Calculated properties

formula	symmetry	theory	computed largest eigenvalue gap in the neighborhood of the Fermi level [eV]	computed E$_{gap}$ (HOMO-LUMO) [eV]
HgSiTe$_4$Tl$_2$	I$\bar{4}$2m	r2SCAN+rVV10	0.622	0.622